CdF$_{5}$Tl$_{3}$ (C2/m, No. 12) was studied in r2SCAN+rVV10, where its formation energy equals -2.05 eV/atom. Within r2SCAN+rVV10, BaLi$_{2}$O$_{2}$ (P-3m1, No. 164) is found to have a volume of 13.6 Å³/atom. Measurements on MnS (α, Fm-3m) find an ordered moment of 5 μB (for Mn, low temperature, neutron diffraction). Within DFT (r2SCAN), MnS (P6$_{3}$/mmc, No. 194) is found to have a largest atomic moment of 4.24 μB, a magnetisation of 0.00 T and a lead of parallel spins over the best other order of -220.9 meV per magnetic atom. Within r2SCAN+rVV10, S$_{4}$SnTe (P-3m1, No. 164) is found to have a density of 4.35 g/cm³, an energy above competing phases of 51 meV/atom and a cohesive energy of 3.26 eV/atom.